Simulation summary

formula  space group  theory  remark  formation energy [eV per atom]
Pd3GeSe5  R3, No. 146  DFT-r2SCAN  -  -0.3
NbMnPt4Al2  P4/mmm  DFT-PBEsol  not the ground state  -0.6
In3GaP2As2  Cmm2, No. 35  PET-OMat-S (machine-learned potential)  -  -0.2
W2Ru2Cu3Ni  Cm  DFT-PBEsol  -  0.2
magnesium copper oxide (MgCu2O3)  Cmmm, No. 65  MACE-MPA-0 (machine-learned potential)  -  -1.2
BeZnSeTe  I-4m2, No. 119  PET-OMAD-S (machine-learned potential)  -  -0.5
BaSiBr6  Fm-3m, No. 225  DFT-r2SCAN  -  -1.3
Pb3Mg2S5  R3m  r²SCAN+rVV10  -  -1.0
Al2B2P3Sb  R3m, No. 160  LAK  doubtful: it includes the strain energy of another functional's geometry  -0.2
Mg2AgGaSeO3  Cm  DFT (LDA)  doubtful: it includes the strain energy of another functional's geometry  -1.7
HgCd5S4Te2  P3m1, No. 156  SCAN  doubtful: it includes the strain energy of another functional's geometry  -0.6
potassium phosphide (KP6)  Pm-3m, No. 221  DFT-PBEsol  -  0.4
Au7AgPdSn3  Imm2  DFT-PBEsol  -  -0.1
Fe3CoPt4Ni4 intermetallic  Pmm2, No. 25  DFT-PBEsol  -  -0.1
vanadium cobalt germanide (VCo2Ge)  Fm-3m, No. 225  DFT-HSE06  -  -0.3
AgCuHgGeTe4  P1, No. 1  PET-OMat-S (machine-learned potential)  -  -0.1
CoSnNi6 intermetallic  P4/mmm, No. 123  DFT-r2SCAN  -  0.0
potassium zinc phosphide (KZnP)  P-6m2, No. 187  DFT-HSE06  -  -0.5
Ca2Pd2TeSeO12  C2, No. 5  DFT-r2SCAN  -  -1.4
titanium vanadium platinum sulfide (TiVPtS6)  Cm, No. 8  rev-vdW-DF2  -  -0.9
HfZrSe2Te2  C2/m, No. 12  optB88-vdW  -  -1.2
bismuth tantalum selenide (BiTaSe4)  C2/m, No. 12  RPA@r²SCAN  doubtful: it includes the strain energy of another functional's geometry  -0.6
Ti5SSe5Te4  P3m1, No. 156  rev-vdW-DF2  -  -1.0
Mg4SnTe4Se  Cm, No. 8  DFT (LDA)  doubtful: it includes the strain energy of another functional's geometry  -0.7